{"compound": "Mg2HgGe", "space_group": "Fm-3m, cubic", "method": "HSE06", "theoretical electronic band gap [eV]": 0.00}
{"compound": "Na2SrZn2S4", "space_group": "C2/m", "method": "HSE06", "theoretical electronic band gap [eV]": 3.31}